First-principles data

With DFT-PBEsol, we obtain for carbon replacing germanium in Cu<sub>2</sub>GeTe<sub>3</sub> (copper germanium telluride) (No. 8) (1/5 substitution) a N(E) within ~0.4 eV of E<sub>F</sub> of 0.271 states/eV per atom.